Q: What does r²SCAN give for the (110) facet of FePt5Zn4 [P4/mmm, #123] (4.0 Å slab)?
A: The calculated band gap is 0.0 eV.

Task: estimate the HSE06 result for a (110) film of LaYAgCu (about 8 Å thick, with Zn for the outermost Ag).
Answer: calculated band gap 0.0 eV

Task: estimate the LDA result for a 2D form of LaHBr2 [P63/mmc, #194] (2 ML).
Answer: calculated band gap 3.7 eV

Task: estimate the r²SCAN result for a (110) film of Cs2Ga2As2O (about 8 Å thick (on the ordered crystal's own axes), with K for the outermost Cs).
Answer: calculated band gap 1.5 eV

Task: estimate the r²SCAN+SOC result for Ta11Ru [Immm].
Answer: calculated band gap 0.0 eV

Task: estimate the HSE06 result for the (100) facet of BaPdGe3 [I4mm, #107] (9.1 Å slab).
Answer: calculated band gap 0.0 eV

Q: What does PBEsol give for the (11-20) surface of InGa2AlP4 [P3m1] (5.9 Å film)?
A: The calculated band gap is 1.1 eV.

Task: estimate the LC-ωPBE result for Cs2CdSnTe4 [I-42m, #121].
Answer: calculated band gap 6.2 eV

Q: What does HSE06 give for the (10-10) facet of CaBi [P63/mmc, #194] (8.4 Å slab) (remark: doubtful)?
A: The calculated band gap is 0.2 eV.

Task: estimate the GW (G0W0 from r²SCAN) result for a 2D form of CrSCl [P3m1, #156] (3 ML).
Answer: calculated band gap 2.0 eV

Q: What does HSE06 give for Zr4AgZn [P4/mmm, #123]?
A: The calculated band gap is 0.0 eV.

Q: What does PBEsol give for a (101) film of PtSi (about 8 Å thick)?
A: The calculated band gap is 0.0 eV.

Task: estimate the HSE06 result for Sc3SiN [P4/mbm].
Answer: calculated band gap 0.0 eV

Task: estimate the MS-B86bl result for Ti3Ga [Pmmn, #59].
Answer: calculated band gap 0.0 eV

Q: What does HSEsol give for Li3CeBi2 [P-3m1, #164]?
A: The calculated band gap is 0.2 eV.

Task: estimate the HISS result for the (010) surface of MgHgS2 [Cm] (3.8 Å film).
Answer: calculated band gap 3.5 eV

Task: estimate the HSE06 result for the (100) facet of BaCaAsF [P4/nmm, #129] (9.4 Å slab).
Answer: calculated band gap 1.5 eV

Task: estimate the PBEsol result for the (001) facet of Zr3Se4 [C2/m, #12] (11.8 Å slab).
Answer: calculated band gap 0.0 eV

Q: What does HSE06 give for a film, in (10-10) orientation, of AuCu5 (film thickness ca. 12 Å, Miller–Bravais indices {11-20} in the hexagonal parent, Ag substitution at the outermost Cu positions)?
A: The calculated band gap is 0.0 eV.

Task: estimate the HSE06 result for the (11-20) facet of CoPdNi2 [P3m1, #156] (7.7 Å slab).
Answer: calculated band gap 0.0 eV

Q: What does HSE06 give for GaGeO3 [P-31m]?
A: The calculated band gap is 3.9 eV.

Task: estimate the r²SCAN+rVV10 result for the (11-20) facet of In4AlN2As3 [R3m, #160] (5.9 Å slab).
Answer: calculated band gap 0.6 eV

Task: estimate the HISS result for CaS2O6 [R3].
Answer: calculated band gap 8.0 eV

Task: estimate the HSE06 result for the (10-10) surface of MgScNi [P-62m] (18.2 Å film).
Answer: calculated band gap 0.0 eV